Simulation summary

crystal, space group, functional, result
RaSrMgP2, Cmc2_1, r2SCAN+rVV10, computed band gap Eg 1.46 eV
BaSrMgP2, Cmc2_1, r2SCAN's bands fitted to HSE06's (with spin-orbit coupling), SOC-included HSE06 gap of the input bands 1.79 eV